DD-PBE0 predicts that H_O in a-InSnO (In:Sn = 9:1) (remark: a learned potential made the glass; not checked against measurements) has a standard deviation among sites of the energy per H to fill the vacancy from gaseous H₂, empty vacancy at q = 0, filled vacancy at q = +1, Fermi level at the conduction band edge of 0.30 eV and a standard deviation among sites of the energy per H to fill the vacancy from gaseous H₂, empty vacancy at q = +2, filled vacancy at q = +1, Fermi level at the conduction band edge of 0.35 eV.